Relaxed structures from a DFT study of Sb substituting for Si at the (103)[010] symmetric tilt grain boundary in C11b MoSi2

They can include metastable forms and reference structures, such as a clean host or a free molecule. Learned potentials proposed many of the starting structures, and made any amorphous part.

A periodic cell (Mo60SbSi119), relaxed in r2SCAN with the first 15 atoms held:
180
Lattice="8.0044 6.1925 0 -8.0044 6.1925 0 0 0 24.2458" pbc="T T T"
Si -2.401 2.335 0
Si 0.8 2.334 0
Mo -4.002 4.344 0
Mo -0.8 4.344 0
Mo 2.401 4.343 0
Mo 5.603 4.344 0
Si -5.603 6.363 0
Si -2.401 6.364 0
Si 0.8 6.364 0
Si 4.002 6.364 0
Si 7.204 6.364 0
Si -4.002 8.527 0
Si -0.8 8.527 0
Si 2.401 8.527 0
Mo 0.8 10.536 0
Mo -0.756 1.862 2.018
Si -2.378 3.917 2.016
Si 0.823 3.917 2.016
Si 4.025 3.917 2.015
Si -7.178 5.998 2.013
Si -3.977 5.998 2.013
Si -0.776 5.997 2.014
Si 2.426 5.998 2.013
Si 5.628 5.998 2.013
Mo -5.559 8.055 2.017
Mo -2.358 8.055 2.017
Mo 0.844 8.055 2.017
Mo 4.046 8.054 2.018
Si -0.777 10.11 2.015
Si 2.425 10.11 2.015
Si 0.828 1.438 4.02
Si -3.974 3.524 4.045
Si -0.772 3.524 4.045
Si 2.429 3.524 4.043
Mo -5.574 5.581 4.029
Mo -2.374 5.58 4.031
Mo 0.827 5.581 4.029
Mo 4.029 5.581 4.03
Si -3.974 7.631 4.019
Si -0.775 7.631 4.019
Si 2.428 7.63 4.02
Si 5.63 7.631 4.021
Si -2.373 9.716 4.043
Si 0.829 9.716 4.043
Mo -0.773 11.774 4.03
Mo 0.829 3.098 6.05
Si -3.973 5.152 6.035
Si -0.772 5.151 6.035
Si 2.428 5.152 6.03
Si 5.632 5.154 6.029
Mo -3.976 9.29 6.046
Mo -0.771 9.29 6.045
Mo 2.429 9.29 6.05
Si 0.832 11.345 6.03
Si -0.768 1.045 6.059
Mo -2.373 3.096 6.053
Si -5.566 7.238 6.056
Si -2.371 7.234 6.063
Si 0.822 7.238 6.056
Si 4.03 7.237 6.059
Si -2.373 8.856 8.044
Si -0.77 2.677 8.051
Si 2.431 2.671 8.052
Si 4.033 4.746 8.068
Si -5.572 4.757 8.076
Si -2.373 4.758 8.082
Si 0.826 4.756 8.076
Mo -7.166 6.809 8.06
Mo -3.975 6.804 8.073
Mo -0.77 6.804 8.072
Mo 2.421 6.809 8.059
Mo 5.632 6.808 8.073
Si 0.828 8.863 8.051
Si 4.03 8.869 8.052
Si -0.773 10.939 8.065
Si 3.96 6.422 10.012
Si 7.297 6.417 10.014
Mo -2.352 10.496 10.04
Si -2.373 2.297 10.089
Si 0.838 2.29 10.091
Mo -3.958 4.335 10.091
Mo -0.75 4.335 10.09
Mo 2.45 4.335 10.086
Si -5.571 6.389 10.093
Si -2.376 6.387 10.096
Si 0.822 6.388 10.093
Si -3.97 8.466 10.086
Si -0.779 8.461 10.083
Si 2.415 8.483 10.091
Mo 0.845 10.528 10.084
Mo -0.764 1.894 12.122
Si 3.947 3.797 12.134
Si -2.401 3.876 12.123
Si 0.816 3.883 12.122
Si -7.203 6.011 12.122
Si -4.002 6.015 12.123
Si -0.799 6.014 12.123
Si 2.403 6.011 12.123
Sb 5.605 5.997 12.123
Mo -5.607 8.036 12.123
Mo -2.4 8.039 12.123
Mo 0.806 8.036 12.122
Mo 3.968 8.086 12.124
Si -0.744 9.989 12.111
Si 2.388 10.076 12.124
Si -2.428 2.297 14.157
Si 0.789 2.291 14.155
Mo -4.05 4.336 14.156
Mo -0.843 4.336 14.155
Mo 2.359 4.336 14.162
Mo 5.555 4.304 14.206
Si -5.623 6.389 14.153
Si -2.426 6.387 14.15
Si 0.77 6.389 14.153
Si 3.911 6.417 14.231
Si 7.247 6.422 14.234
Si -4.022 8.462 14.162
Si -0.831 8.466 14.16
Si 2.365 8.482 14.155
Mo 0.754 10.528 14.16
Mo 0.783 0.617 16.187
Si -0.826 2.677 16.195
Si 2.375 2.671 16.195
Si 3.976 4.747 16.181
Si -5.628 4.756 16.169
Si -2.428 4.758 16.163
Si 0.77 4.757 16.17
Mo -4.031 6.804 16.174
Mo -0.827 6.805 16.173
Mo 2.364 6.81 16.186
Mo 5.575 6.809 16.173
Si -2.429 8.857 16.202
Si 0.771 8.864 16.194
Si 3.974 8.87 16.194
Si -0.83 10.939 16.178
Si -0.827 1.045 18.187
Mo -2.428 3.097 18.193
Mo 0.774 3.098 18.196
Mo 3.974 3.098 18.201
Si -4.03 5.152 18.211
Si -0.83 5.152 18.211
Si 2.371 5.153 18.216
Si 5.575 5.155 18.217
Si -5.623 7.238 18.19
Si -2.43 7.234 18.183
Si 0.764 7.238 18.189
Si 3.971 7.238 18.187
Mo -0.826 9.291 18.2
Mo 2.374 9.291 18.196
Si 0.774 11.345 18.216
Si 0.774 1.439 20.226
Si -4.03 3.524 20.201
Si -0.828 3.524 20.201
Si 2.373 3.524 20.203
Mo -5.629 5.581 20.217
Mo -2.428 5.58 20.215
Mo 0.773 5.581 20.216
Mo 3.975 5.582 20.215
Mo 7.177 5.582 20.215
Si -4.027 7.631 20.227
Si -0.828 7.632 20.227
Si 2.375 7.631 20.226
Si 5.577 7.632 20.225
Si -2.429 9.716 20.203
Si 0.773 9.717 20.203
Mo -0.845 1.862 22.228
Mo 2.357 1.862 22.229
Si -2.425 3.917 22.23
Si 0.777 3.918 22.23
Si 3.979 3.918 22.231
Si -7.228 5.998 22.232
Si -4.026 5.998 22.232
Si -0.825 5.998 22.232
Si 2.376 5.998 22.232
Si 5.579 5.998 22.232
Mo -2.445 8.055 22.229
Mo 0.756 8.055 22.229
Mo 3.958 8.055 22.228
Si -0.823 10.11 22.231
Si 2.379 10.11 22.23

A periodic cell (Mo60SbSi119), relaxed in r2SCAN with the first 15 atoms held:
180
Lattice="8.0044 6.1925 0 -8.0044 6.1925 0 0 0 24.2458" pbc="T T T"
Si -2.401 2.335 0
Si 0.8 2.334 0
Mo -4.002 4.344 0
Mo -0.8 4.344 0
Mo 2.401 4.343 0
Mo 5.603 4.344 0
Si -5.603 6.363 0
Si -2.401 6.364 0
Si 0.8 6.364 0
Si 4.002 6.364 0
Si 7.204 6.364 0
Si -4.002 8.527 0
Si -0.8 8.527 0
Si 2.401 8.527 0
Mo 0.8 10.536 0
Mo -0.757 1.861 2.017
Si -2.38 3.917 2.014
Si 0.824 3.917 2.015
Si 4.026 3.918 2.015
Si -7.179 5.998 2.013
Si -3.977 5.998 2.013
Si -0.775 5.998 2.013
Si 2.427 5.998 2.014
Si 5.628 5.998 2.014
Mo -5.559 8.055 2.019
Mo -2.357 8.055 2.019
Mo 0.846 8.053 2.017
Mo 4.047 8.053 2.02
Si -0.777 10.11 2.015
Si 2.426 10.11 2.014
Si 0.825 1.438 4.019
Si -3.974 3.521 4.045
Si -0.779 3.525 4.039
Si 2.428 3.524 4.043
Mo -5.576 5.58 4.029
Mo -2.372 5.58 4.029
Mo 0.828 5.58 4.034
Mo 4.03 5.579 4.035
Si -3.975 7.632 4.019
Si -0.771 7.63 4.019
Si 2.429 7.629 4.023
Si 5.63 7.629 4.023
Si -2.371 9.717 4.043
Si 0.837 9.717 4.039
Mo -0.772 11.772 4.034
Mo 0.82 3.098 6.043
Si -3.973 5.141 6.028
Si -0.772 5.151 6.035
Si 2.43 5.156 6.034
Si 5.633 5.156 6.034
Mo -0.763 9.291 6.043
Si 0.831 11.343 6.035
Si -0.773 1.042 6.066
Mo -2.372 3.092 6.054
Si -5.571 7.224 6.057
Si -2.373 7.224 6.057
Si 0.833 7.234 6.066
Si 4.032 7.236 6.069
Mo -3.975 9.291 6.055
Mo 2.428 9.285 6.054
Si 2.362 2.696 7.985
Mo -3.973 6.768 8.031
Si -2.305 8.888 7.985
Si -0.776 2.668 8.06
Si -5.572 4.745 8.078
Si -2.375 4.746 8.077
Si 0.818 4.766 8.082
Si 4.03 4.775 8.082
Mo -7.172 6.806 8.081
Mo -0.773 6.806 8.081
Mo 2.429 6.807 8.08
Mo 5.634 6.807 8.08
Si 0.835 8.861 8.06
Si 4.032 8.859 8.064
Si -0.762 10.958 8.083
Si -2.374 2.275 10.107
Si 0.814 2.274 10.112
Mo -3.952 4.33 10.104
Mo -0.746 4.319 10.089
Mo 2.418 4.378 10.113
Si -5.643 6.305 10.124
Si -2.302 6.303 10.123
Si 0.821 6.401 10.105
Si 4.03 6.402 10.105
Si 7.238 6.402 10.104
Sb -3.974 8.45 10.081
Si -0.762 8.469 10.109
Si 2.426 8.466 10.107
Mo 0.844 10.51 10.091
Mo -2.314 10.566 10.105
Mo -0.798 1.854 12.131
Si -2.404 3.859 12.135
Si 0.792 3.87 12.14
Si -7.216 6.015 12.145
Si -4.001 6.005 12.149
Si -0.788 6.016 12.148
Si 2.392 6.03 12.14
Si 5.612 6.027 12.136
Mo 0.799 8.046 12.132
Mo 4.003 8.047 12.13
Si -0.795 10.061 12.139
Si 2.402 10.051 12.133
Mo 2.378 1.848 12.168
Si 3.982 3.928 12.22
Mo -2.377 8.039 12.172
Si -2.427 2.282 14.157
Si 0.769 2.282 14.17
Mo -4.05 4.335 14.162
Mo -0.845 4.335 14.155
Mo 2.354 4.338 14.179
Mo 5.555 4.339 14.178
Si -5.631 6.39 14.168
Si -2.425 6.39 14.169
Si 0.779 6.395 14.165
Si 3.977 6.396 14.161
Si 7.173 6.394 14.164
Si -4.027 8.471 14.174
Si -0.82 8.475 14.171
Si 2.376 8.474 14.157
Mo 0.751 10.528 14.155
Mo 0.77 0.615 16.178
Si -0.831 2.673 16.195
Si 2.371 2.673 16.198
Si -5.63 4.758 16.17
Si -2.43 4.758 16.17
Si 0.768 4.761 16.176
Si 3.974 4.758 16.176
Mo -4.031 6.808 16.178
Mo -0.827 6.808 16.179
Mo 2.372 6.811 16.176
Mo 5.575 6.81 16.175
Si -2.429 8.866 16.198
Si 0.774 8.866 16.195
Si 3.974 8.865 16.192
Si -0.825 10.952 16.174
Si -0.831 1.045 18.184
Mo -2.429 3.099 18.196
Mo 0.771 3.099 18.197
Mo 3.974 3.099 18.198
Si -4.031 5.154 18.212
Si -0.831 5.154 18.214
Si 2.372 5.154 18.213
Si 5.574 5.154 18.213
Si -5.633 7.237 18.184
Si -2.43 7.237 18.184
Si 0.772 7.237 18.184
Si 3.973 7.238 18.183
Mo -0.827 9.291 18.197
Mo 2.374 9.292 18.196
Si 0.772 11.346 18.213
Si 0.773 1.44 20.225
Si -4.03 3.525 20.201
Si -0.829 3.525 20.201
Si 2.373 3.525 20.201
Mo -5.631 5.582 20.215
Mo -2.429 5.582 20.216
Mo 0.773 5.582 20.215
Mo 3.975 5.582 20.215
Mo 7.177 5.582 20.215
Si -4.029 7.632 20.225
Si -0.827 7.632 20.225
Si 2.375 7.632 20.224
Si 5.576 7.632 20.224
Si -2.429 9.717 20.201
Si 0.773 9.717 20.201
Mo -0.846 1.863 22.228
Mo 2.356 1.862 22.229
Si -2.425 3.918 22.229
Si 0.777 3.918 22.229
Si 3.979 3.918 22.23
Si -7.229 5.998 22.231
Si -4.027 5.998 22.231
Si -0.825 5.998 22.231
Si 2.376 5.998 22.231
Si 5.578 5.998 22.231
Mo -2.446 8.055 22.229
Mo 0.755 8.055 22.228
Mo 3.957 8.055 22.229
Si -0.824 10.11 22.229
Si 2.378 10.11 22.229

A periodic cell (Mo60SbSi119), relaxed in r2SCAN with the first 15 atoms held:
180
Lattice="8.0044 6.1925 0 -8.0044 6.1925 0 0 0 24.2458" pbc="T T T"
Si -2.401 2.335 0
Si 0.8 2.334 0
Mo -4.002 4.344 0
Mo -0.8 4.344 0
Mo 2.401 4.343 0
Mo 5.603 4.344 0
Si -5.603 6.363 0
Si -2.401 6.364 0
Si 0.8 6.364 0
Si 4.002 6.364 0
Si 7.204 6.364 0
Si -4.002 8.527 0
Si -0.8 8.527 0
Si 2.401 8.527 0
Mo 0.8 10.536 0
Mo -0.759 1.861 2.018
Si -2.379 3.917 2.015
Si 0.823 3.916 2.015
Si 4.025 3.916 2.016
Si -7.182 5.997 2.013
Si -3.979 5.998 2.013
Si -0.776 5.998 2.013
Si 2.427 5.997 2.013
Si 5.627 5.997 2.014
Mo -5.561 8.054 2.018
Mo -2.359 8.054 2.02
Mo 0.843 8.054 2.018
Mo 4.045 8.053 2.018
Si -0.779 10.109 2.016
Si 2.423 10.109 2.015
Si 0.823 1.437 4.019
Si -3.975 3.522 4.042
Si -0.773 3.522 4.043
Si 2.428 3.523 4.045
Mo -5.579 5.58 4.029
Mo -2.375 5.579 4.03
Mo 0.829 5.579 4.029
Mo 4.029 5.579 4.033
Si -3.978 7.631 4.02
Si -0.774 7.631 4.02
Si 2.43 7.63 4.019
Si 5.629 7.627 4.02
Si -2.374 9.716 4.047
Si 0.828 9.715 4.045
Mo -0.774 11.771 4.034
Si 5.631 5.15 6.038
Si -3.983 5.152 6.023
Si -0.764 5.152 6.024
Si 2.43 5.15 6.035
Si 0.827 11.343 6.035
Si -0.772 1.038 6.067
Mo -2.375 3.091 6.051
Mo 0.826 3.094 6.051
Si -5.584 7.236 6.054
Si -2.373 7.236 6.057
Si 0.839 7.235 6.054
Si 4.031 7.231 6.066
Mo -3.976 9.29 6.054
Mo -0.772 9.29 6.054
Mo 2.429 9.287 6.05
Si 2.418 2.675 8.049
Si -2.376 4.703 8.023
Mo -4 6.809 8.042
Mo -0.746 6.809 8.041
Si -2.375 8.875 8.048
Si 0.841 8.867 8.047
Si -0.765 2.656 8.06
Si 0.832 4.75 8.078
Si -5.581 4.751 8.078
Si 4.027 4.76 8.084
Mo -7.175 6.803 8.078
Mo 2.428 6.803 8.077
Mo 5.631 6.801 8.081
Si 4.021 8.847 8.06
Si -0.772 10.953 8.084
Si -2.377 2.265 10.105
Si 0.83 2.264 10.104
Mo -3.988 4.29 10.095
Mo -0.723 4.294 10.096
Mo 2.439 4.344 10.093
Si -5.59 6.39 10.1
Sb -2.373 6.408 10.135
Si 0.84 6.387 10.1
Si 4.026 6.39 10.102
Si 7.231 6.389 10.103
Si 2.422 8.457 10.104
Si -4.044 8.55 10.099
Si -0.7 8.555 10.091
Mo -2.355 10.525 10.106
Mo 0.854 10.535 10.094
Mo -0.799 1.85 12.129
Si -2.405 3.847 12.141
Si 0.804 3.857 12.135
Si 4.001 3.878 12.143
Si -7.205 6.018 12.132
Si 2.403 6.018 12.132
Si 5.603 6.02 12.133
Mo -5.604 8.045 12.13
Mo 0.802 8.045 12.129
Mo 4.001 8.042 12.13
Si 2.399 10.05 12.134
Si -0.805 10.067 12.144
Si -4.073 6.006 12.217
Si -0.725 6.006 12.225
Mo -2.404 8.081 12.183
Si -2.425 2.277 14.16
Si 0.774 2.282 14.157
Mo -4.048 4.334 14.169
Mo -0.843 4.333 14.17
Mo 2.357 4.335 14.157
Mo 5.559 4.343 14.171
Si -5.646 6.399 14.181
Si -2.426 6.397 14.173
Si 0.797 6.401 14.186
Si 3.982 6.393 14.158
Si 7.176 6.392 14.157
Si -4.026 8.476 14.168
Si -0.825 8.477 14.17
Si 2.38 8.474 14.157
Mo 0.757 10.528 14.157
Mo 0.771 0.617 16.176
Si -0.828 2.671 16.195
Si 2.373 2.675 16.195
Si -5.629 4.757 16.174
Si -2.428 4.758 16.174
Si 0.774 4.756 16.173
Si 3.977 4.76 16.17
Mo -4.032 6.809 16.181
Mo -0.825 6.809 16.181
Mo 2.377 6.809 16.177
Mo 5.576 6.81 16.177
Si -2.429 8.867 16.196
Si 0.775 8.868 16.195
Si 3.976 8.864 16.195
Si -0.828 10.951 16.169
Si -0.83 1.046 18.184
Mo -2.428 3.1 18.198
Mo 0.775 3.099 18.196
Mo 3.975 3.1 18.197
Si -4.03 5.155 18.214
Si -0.828 5.155 18.214
Si 2.375 5.154 18.213
Si 5.576 5.154 18.212
Si -5.632 7.238 18.185
Si -2.429 7.238 18.185
Si 0.774 7.238 18.185
Si 3.977 7.238 18.185
Mo -0.825 9.292 18.197
Mo 2.375 9.292 18.197
Si 0.772 11.347 18.212
Si 0.775 1.44 20.225
Si -4.029 3.525 20.201
Si -0.827 3.525 20.201
Si 2.375 3.525 20.201
Mo -5.63 5.582 20.215
Mo -2.427 5.582 20.216
Mo 0.775 5.582 20.215
Mo 3.976 5.582 20.215
Mo 7.178 5.582 20.215
Si -4.028 7.633 20.225
Si -0.826 7.633 20.225
Si 2.376 7.633 20.225
Si 5.578 7.633 20.225
Si -2.428 9.718 20.201
Si 0.774 9.718 20.201
Mo -0.843 1.863 22.229
Mo 2.358 1.863 22.228
Si -2.424 3.918 22.23
Si 0.778 3.918 22.23
Si 3.98 3.918 22.23
Si -7.228 5.999 22.231
Si -4.026 5.999 22.232
Si -0.824 5.999 22.231
Si 2.378 5.999 22.232
Si 5.58 5.999 22.232
Mo -2.444 8.055 22.229
Mo 0.758 8.055 22.228
Mo 3.96 8.055 22.229
Si -0.823 10.111 22.229
Si 2.379 10.111 22.23

A periodic cell (Mo60SbSi119), relaxed in r2SCAN with the first 15 atoms held:
180
Lattice="8.0044 6.1925 0 -8.0044 6.1925 0 0 0 24.2458" pbc="T T T"
Si -2.401 2.335 0
Si 0.8 2.334 0
Mo -4.002 4.344 0
Mo -0.8 4.344 0
Mo 2.401 4.343 0
Mo 5.603 4.344 0
Si -5.603 6.363 0
Si -2.401 6.364 0
Si 0.8 6.364 0
Si 4.002 6.364 0
Si 7.204 6.364 0
Si -4.002 8.527 0
Si -0.8 8.527 0
Si 2.401 8.527 0
Mo 0.8 10.536 0
Mo -0.804 1.862 2.017
Mo 2.397 1.863 2.016
Si -2.402 3.918 2.015
Si 0.798 3.918 2.015
Si 4 3.918 2.015
Si -7.204 5.998 2.013
Si -4.003 5.998 2.013
Si -0.801 5.998 2.013
Si 2.4 5.998 2.013
Si 5.602 5.998 2.013
Mo -2.405 8.055 2.016
Mo 0.797 8.055 2.016
Mo 3.999 8.055 2.016
Si -0.802 10.111 2.015
Si 2.4 10.111 2.015
Si 0.799 1.439 4.021
Si -4.001 3.524 4.042
Si -0.801 3.524 4.044
Si 2.399 3.524 4.042
Mo -5.603 5.581 4.029
Mo -2.401 5.582 4.029
Mo 0.799 5.582 4.029
Mo 4.001 5.582 4.029
Mo 7.203 5.582 4.03
Si -4.003 7.631 4.019
Si -0.801 7.632 4.019
Si 2.401 7.631 4.019
Si 5.603 7.631 4.021
Si -2.403 9.717 4.042
Si 0.801 9.717 4.042
Mo -2.4 3.098 6.05
Mo 0.8 3.098 6.05
Mo 3.998 3.099 6.044
Si -3.998 5.154 6.03
Si -0.8 5.151 6.032
Si 2.397 5.154 6.03
Si 5.602 5.154 6.029
Mo -0.8 9.291 6.043
Mo 2.406 9.291 6.044
Si 0.802 11.347 6.029
Si -0.8 1.044 6.063
Si -5.602 7.237 6.061
Si -2.401 7.236 6.059
Si 0.801 7.236 6.059
Si 4.002 7.237 6.061
Si -2.409 8.868 8.039
Si 0.81 8.868 8.039
Si -0.8 2.672 8.056
Si 2.401 2.672 8.053
Si -5.588 4.76 8.06
Si -2.399 4.756 8.079
Si 0.8 4.756 8.079
Si 3.99 4.76 8.06
Mo -7.201 6.81 8.068
Mo -3.999 6.808 8.068
Mo -0.799 6.806 8.069
Mo 2.4 6.808 8.068
Mo 5.602 6.811 8.068
Si 4.004 8.865 8.053
Si -0.799 10.952 8.062
Mo 5.573 4.345 10.035
Si -0.799 8.425 10.036
Mo 0.837 10.538 10.037
Si -2.402 2.284 10.093
Si 0.805 2.284 10.093
Mo -3.997 4.333 10.087
Mo -0.797 4.331 10.092
Mo 2.404 4.333 10.088
Si -5.588 6.397 10.079
Si -2.407 6.38 10.095
Si 0.809 6.38 10.095
Si 3.99 6.397 10.079
Si 7.205 6.41 10.071
Si -4.004 8.472 10.09
Si 2.407 8.472 10.089
Mo -0.8 1.852 12.123
Mo 2.413 1.866 12.123
Si -2.4 3.867 12.123
Si 0.8 3.867 12.123
Si 3.992 3.877 12.123
Si -4.006 6.008 12.123
Si -0.799 6.009 12.123
Si 2.407 6.008 12.123
Si -7.132 6.089 12.123
Si 5.533 6.09 12.123
Mo -2.419 8.019 12.123
Mo 0.82 8.019 12.123
Mo 3.992 8.058 12.123
Si 2.413 10.069 12.123
Sb -0.8 10.157 12.123
Si -2.405 2.284 14.153
Si 0.802 2.284 14.153
Mo -4.002 4.334 14.158
Mo -0.802 4.331 14.154
Mo 2.398 4.334 14.159
Mo 5.568 4.345 14.209
Si -5.59 6.397 14.167
Si -2.408 6.38 14.151
Si 0.807 6.38 14.151
Si 3.989 6.397 14.167
Si 7.204 6.41 14.175
Si -0.801 8.425 14.21
Si -4.007 8.472 14.156
Si 2.404 8.472 14.156
Mo 0.832 10.538 14.21
Si -0.801 2.672 16.189
Si 2.4 2.672 16.193
Si -5.59 4.76 16.186
Si -2.4 4.755 16.166
Si 0.799 4.755 16.166
Si 3.988 4.76 16.186
Mo -7.202 6.811 16.178
Mo -4 6.808 16.177
Mo -0.801 6.805 16.177
Mo 2.399 6.808 16.177
Mo 5.601 6.811 16.178
Si -2.41 8.868 16.207
Si 0.809 8.868 16.207
Si 4.003 8.865 16.193
Si -0.801 10.952 16.184
Si -0.8 1.044 18.183
Mo -2.4 3.098 18.196
Mo 0.8 3.098 18.196
Mo 3.998 3.099 18.202
Si -3.998 5.154 18.215
Si -0.8 5.151 18.214
Si 2.398 5.154 18.215
Si 5.602 5.154 18.216
Si -5.602 7.237 18.185
Si -2.401 7.236 18.187
Si 0.801 7.236 18.187
Si 4.002 7.237 18.185
Mo -0.8 9.291 18.203
Mo 2.406 9.291 18.202
Si 0.802 11.347 18.216
Si 0.801 1.439 20.225
Si -3.999 3.524 20.204
Si -0.8 3.524 20.202
Si 2.4 3.524 20.204
Mo -5.601 5.582 20.217
Mo -2.399 5.582 20.217
Mo 0.801 5.582 20.217
Mo 4.002 5.582 20.217
Mo 7.205 5.582 20.216
Si -4.002 7.632 20.227
Si -0.799 7.632 20.227
Si 2.403 7.631 20.227
Si 5.604 7.631 20.225
Si -2.401 9.717 20.204
Si 0.802 9.717 20.204
Mo -0.798 1.862 22.229
Mo 2.404 1.863 22.23
Si -2.399 3.918 22.231
Si 0.802 3.918 22.231
Si 4.003 3.918 22.231
Si -7.203 5.998 22.232
Si -4.001 5.998 22.233
Si -0.799 5.998 22.233
Si 2.402 5.998 22.233
Si 5.604 5.998 22.233
Mo -2.399 8.055 22.23
Mo 0.804 8.055 22.23
Mo 4.006 8.055 22.23
Si -0.799 10.111 22.231
Si 2.403 10.111 22.231

A slab (Mo60SbSi119), relaxed in r2SCAN with the first 15 atoms held:
180
Lattice="8.0044 6.1925 0 -8.0044 6.1925 0 0 0 35.27" pbc="T T F"
Si -2.403 2.334 18.648
Si 0.799 2.334 18.648
Mo -4.004 4.343 18.646
Mo -0.802 4.343 18.646
Mo 2.4 4.343 18.646
Mo 5.601 4.343 18.646
Si -5.604 6.364 18.648
Si -2.403 6.364 18.648
Si 0.799 6.364 18.648
Si 4 6.364 18.648
Si 7.202 6.364 18.648
Si -4.004 8.526 18.648
Si -0.802 8.526 18.648
Si 2.4 8.526 18.648
Mo 0.799 10.535 18.646
Si -2.4 3.867 6.497
Si 0.802 3.867 6.497
Si 4.003 3.867 6.497
Si -0.798 10.059 6.497
Si 2.403 10.059 6.497
Mo -0.796 1.835 6.614
Si -7.204 6.068 6.579
Si -4.001 6.068 6.579
Si -0.8 6.069 6.579
Si 2.402 6.068 6.578
Si 5.604 6.069 6.58
Mo -5.599 8.027 6.614
Mo -2.397 8.027 6.614
Mo 0.805 8.027 6.614
Mo 4.007 8.027 6.614
Si -2.399 2.271 8.514
Si 0.802 2.271 8.515
Mo -4.003 4.356 8.53
Mo -0.801 4.356 8.53
Mo 2.401 4.355 8.53
Mo 5.603 4.356 8.529
Si -5.602 6.413 8.541
Si -2.4 6.413 8.541
Si 0.802 6.413 8.541
Si 4.003 6.413 8.541
Si 7.205 6.413 8.541
Si -4 8.463 8.514
Si -0.799 8.463 8.514
Si 2.403 8.463 8.515
Mo 0.8 10.548 8.53
Si -5.602 4.768 10.541
Si -2.401 4.768 10.541
Si 0.801 4.768 10.541
Si 4.003 4.768 10.541
Si -0.8 10.96 10.541
Mo 0.801 0.631 10.582
Si -0.8 2.689 10.564
Si 2.402 2.689 10.564
Mo -4.002 6.824 10.582
Mo -0.8 6.824 10.582
Mo 2.402 6.824 10.582
Mo 5.604 6.824 10.582
Si -2.401 8.881 10.564
Si 0.801 8.881 10.564
Si 4.003 8.881 10.564
Si -0.8 1.047 12.57
Mo -2.401 3.104 12.588
Mo 0.801 3.104 12.588
Mo 4.003 3.104 12.588
Si -4.002 5.16 12.594
Si -0.8 5.16 12.594
Si 2.402 5.16 12.594
Si 5.603 5.16 12.594
Si -5.602 7.24 12.57
Si -2.401 7.24 12.57
Si 0.801 7.24 12.57
Si 4.003 7.24 12.57
Mo -0.8 9.297 12.588
Mo 2.402 9.297 12.588
Si 0.801 11.353 12.594
Si 0.8 1.442 14.616
Si -4.002 3.527 14.59
Si -0.8 3.527 14.59
Si 2.402 3.527 14.59
Mo -5.603 5.584 14.613
Mo -2.401 5.584 14.613
Mo 0.801 5.584 14.613
Mo 4.002 5.584 14.613
Mo 7.204 5.584 14.613
Si -4.002 7.635 14.616
Si -0.8 7.635 14.616
Si 2.401 7.635 14.616
Si 5.603 7.635 14.616
Si -2.401 9.72 14.59
Si 0.801 9.72 14.59
Mo -0.799 1.863 16.63
Mo 2.402 1.863 16.629
Si -2.402 3.919 16.627
Si 0.8 3.919 16.626
Si 4.002 3.919 16.626
Si -7.204 5.997 16.628
Si -4.002 5.997 16.628
Si -0.8 5.997 16.628
Si 2.401 5.997 16.627
Si 5.603 5.997 16.628
Mo -2.4 8.056 16.63
Mo 0.802 8.055 16.629
Mo 4.003 8.055 16.629
Si -0.801 10.111 16.626
Si 2.401 10.111 16.626
Mo -0.805 1.863 20.661
Mo 2.397 1.863 20.661
Si -2.405 3.92 20.67
Si 0.797 3.92 20.669
Si 3.999 3.92 20.668
Si -7.206 5.998 20.668
Si -4.005 5.998 20.67
Si -0.804 5.998 20.67
Si 2.397 5.998 20.669
Si 5.6 5.998 20.668
Mo -2.406 8.054 20.662
Mo 0.795 8.055 20.661
Mo 3.998 8.055 20.661
Si -0.804 10.112 20.668
Si 2.398 10.113 20.669
Si 0.799 1.442 22.682
Si -4.005 3.527 22.703
Si -0.804 3.527 22.704
Si 2.399 3.524 22.703
Mo -5.604 5.585 22.685
Mo -2.405 5.586 22.687
Mo 0.794 5.585 22.685
Mo 3.998 5.584 22.68
Mo 7.201 5.584 22.68
Si -4.004 7.635 22.685
Si -0.805 7.635 22.685
Si 2.396 7.635 22.682
Si 5.6 7.636 22.68
Si -2.405 9.717 22.704
Si 0.796 9.717 22.703
Si -0.803 1.055 24.725
Mo -2.405 3.112 24.692
Mo 0.799 3.112 24.686
Mo 4 3.108 24.691
Si -3.998 5.168 24.714
Si -0.811 5.168 24.715
Si 2.397 5.171 24.7
Si 5.6 5.167 24.7
Si -5.595 7.244 24.739
Si -2.404 7.247 24.746
Si 0.787 7.244 24.738
Si 3.998 7.247 24.725
Mo -0.805 9.301 24.692
Mo 2.396 9.304 24.686
Si 0.798 11.364 24.7
Mo 0.799 0.64 26.728
Si -0.799 2.69 26.728
Si 2.382 2.71 26.714
Si -5.599 4.754 26.749
Si 0.791 4.754 26.749
Si 3.997 4.756 26.748
Mo 2.395 6.833 26.727
Mo 5.6 6.829 26.732
Si -2.404 8.892 26.743
Si 0.813 8.902 26.714
Si 3.995 8.882 26.728
Si -0.801 10.948 26.749
Si -2.404 4.749 26.787
Mo -4.007 6.842 26.771
Mo -0.803 6.842 26.771
Mo 2.386 4.335 28.649
Mo 5.601 4.341 28.65
Si -2.405 2.347 28.669
Si 0.835 2.324 28.71
Mo -4.04 4.271 28.661
Mo -0.766 4.272 28.661
Si 2.355 8.516 28.71
Si -4.057 8.624 28.66
Si -0.754 8.624 28.661
Mo 0.813 10.528 28.651
Si -5.615 6.351 28.771
Si 0.809 6.35 28.772
Si 3.989 6.356 28.765
Si 7.213 6.357 28.766
Sb -2.399 6.378 29.299
